PBEsol run on La₃Au₄Ge₄ (Pmmn) finished: volume per atom = 22 Å³ per atom
Our DFT code (r2SCAN) run on germanium alloyed with 25% silicon and grown at 900 °C with 10^20.6 gallium atoms per cubic centimeter finished: log₁₀ of the free-hole density n_h in cm⁻³ = 20.60
HSE06 run on elpasolite Cs₂KGaF₆ finished: theoretical smallest direct band-gap energy E_g,dir = 8.67 eV
r2SCAN run on Ti₅AlSb₂ (I4/mcm) finished: volume per atom = 18 Å³ per atom
r2SCAN run on NdMg2 (Fd-3m) (remark: 4f levels left out) finished: theoretical bandgap = 0.0 eV
r2SCAN run on KPdGe (P4/nmm) finished: volume per atom = 25 Å³ per atom
Our DFT code (PBEsol) run on SiO2: α-quartz with 3 C and 1 H added, and 3 Si removed, in charge state +1, structure 8375c4 finished: E − E_initial = -10.12 eV
r2SCAN run on RbKGeF₆ (F4̄3m) finished: net magnetic moment μ = 0.0 μB/atom
r2SCAN run on Zn₄P₆N₁₂S (I4̄3m) finished: E_f = -0.7 eV/atom
r2SCAN run on CaCuN(101) surface (P4₂/mmc) finished: WF = 2.4 eV
HSE06 run on ilmenite-type NaBiO₃ finished: theoretical smallest direct band-gap energy E_g,dir = 2.73 eV
r2SCAN run on Cl|Si1Ge1|F at −3% strain with 20×10¹² holes per cm² finished: Stark shift of the band gap = -64 meV
r2SCAN+rVV10 run on Hg₂BeF₆ (I4̄2m) finished: net magnetic moment μ = 0.0 μB/atom
r2SCAN run on SrPtP (P6̄m2) finished: volumetric mass density = 7.90 g/cm3, energy relative to competing phases = 13 meV atom⁻¹, crystal binding energy relative to isolated atoms = 4.86 eV/atom, density of states at the Fermi level = 0.38 per eV per atom
r2SCAN run on La₂YGaO₆ (R3̄) finished: net magnetic moment μ = 0.0 μB/atom
r2SCAN run on Nd₄Ni₂PbSb₃ (Amm2) finished: volume per atom = 27 Å³ per atom
r2SCAN run on PrCoSi (P4/nmm) finished: volumetric mass density = 6.47 g/cm3, energy relative to competing phases = -62 meV atom⁻¹, density of states at the Fermi level = 0.31 per eV per atom
Our DFT code (PBE) run on zirconium-decorated Σ5(310) boundary of gold finished: grain-boundary energy γ_GB = 0.147 J m-2, work of separation = 1.56 J m-2, segregation energy of the least strongly bound solute atom = -0.444 eV, grain boundary expansion = 1.17 angstrom
r2SCAN run on Si: the Si(001) surface with 1 B, 1 Cl and 2 Si added, structure 1c4535 finished: E − E_initial = -0.46 eV
r2SCAN run on CaNiGe(100) surface (Pnma), NM calculation finished: WF = 3.1 eV
RPBE run on Y₃Ni₂B₂N₃(001) surface (I4/mmm) finished: energy of hydrogen adsorption with the revised Perdew–Burke–Ernzerhof (RPBE) functional = 0.24 eV
VASP (PBEsol) run on GaP–GaAs alloy (40% GaAs) doped with Mg to 10^18 cm⁻³, grown at 1000 °C, anion share 0.77 and a hydrogen partial pressure of 10^−4 bar, with a post-growth anneal at 600 °C finished: log₁₀ of the free-hole density n_h in cm⁻³ = 17.91, base-10 logarithm of the equilibrium solubility in cm⁻³ = 19.65, dopant chemical potential relative to saturation = -0.561 eV
VASP (PBE) run on Sr impurity in AlN finished: defect level above the VBM = 0.8118 eV, log10 hole capture coefficient = -11.3 cm³/s, T_peak (DLTS) = 529 K, radiative electron capture coefficient = 0.289 10⁻¹³ cm³/s
vdW-DF3-opt2 run on La₂BiBr₂ (R3̄m) finished: volumetric mass density = 6.14 g/cm3, energy relative to competing phases = 49 meV atom⁻¹, density of states at the Fermi level = 0.47 per eV per atom